First-principles data

Formula	System	Method	Remark	Infrared intensity per cell, sum of the two in-plane polarizations [km/mol]
alpha-cristobalite SiO$_{2}$ (101) surface carrying 4.9 × 10¹⁴ single silanols/cm²	band of the symmetric Si-Cl stretch of Cl bonded to Si (one mode per cell) at the reacting site after the step O-H* + Si(nPr)Cl3 → O-SiCl3* + C3H8, A$_{cell}$ = 1.6 nm²	PBEsol	not checked against measurements; the product may have lower forms; less sure, as it couples to atoms that were held; rough, from few k-points	0.4